Calculated properties

Within HSE, an O vacancy near the interface of orthorhombic HfO2(100) on amorphous SiO2 (2.1 Å into the amorphous SiO2 from interface 2, at a site bonded to 2 Si) (remark: one site in one model; a metastable level; not converged with the cell's size; this method missed its lab check) is found to have a thermodynamic transition level (+2/+1) with respect to the valence band maximum of orthorhombic HfO2 of 2.43 eV, a (+2/+1) transition level below the conduction band minimum of orthorhombic HfO2 of 3.60 eV, a trap energy ET − EV for the +2/+1 transition, with respect to the a-SiO2 valence band of 2.89 eV and an Ec − E(+2/+1), amorphous SiO2 of 4.59 eV.